Computed values

[transition-state theory on r2SCAN+rVV10] H-passivated Si(001)-(2×1) with rebonded SB step edges, reaction SiCl2(g) + H* → SiHCl2* (insertion in a surface bond) at a surface Si atom that is rebonded to a step, surface supercell of 4.73 nm² (remark: not checked against measurements): log10 of the rate of crossing the barrier in s⁻¹ (from the gas at 1 Torr, per free site, 400 °C) = 1.6, log10 of the rate of crossing the barrier in s⁻¹ (from the gas at 1 Torr, per free site, 600 °C) = 1.6, log10 of the rate of crossing the barrier in s⁻¹ (from the gas at 1 Torr, per free site, 800 °C) = 1.6, log10 of the rate of crossing the barrier in s⁻¹ (from the gas at 1 Torr, per free site, 1000 °C) = 1.7, log10 of the rate constant of crossing the barrier in s⁻¹ (from the adsorbed state, 400 °C) = 7.6, log10 of the rate constant of crossing the barrier in s⁻¹ (from the adsorbed state, 600 °C) = 8.6
[transition-state theory on rev-vdW-DF2//r2SCAN+rVV10] pristine Ru(0001), reaction HfCp(NMe2)3 → Hf(C5H5)(NMe2)2* + NMe2* (HfCp(NMe2)3 = (cyclopentadienyl)tris(dimethylamido)hafnium) at a full inhibitor layer of (dimethylamino)trimethylsilane (bound by SiMe3(NMe2) → SiC5H14N* + ½ H2; 1.9 per nm²), 10 Pa gas pressure, 1.57 nm² cell (remark: not checked against measurements; from a constrained structure, not a true saddle; the inhibitors move aside, over an unknown barrier; the product can fall back, so it assumes a further step that takes 1 s; with estimated vibrations): log10 of the net rate per site in s⁻¹, ignoring competing reactions (150 °C) = -31.1, log10 of the net rate per site in s⁻¹, ignoring competing reactions (250 °C) = -29.1, log10 of the net rate per site in s⁻¹, ignoring competing reactions (350 °C) = -27.7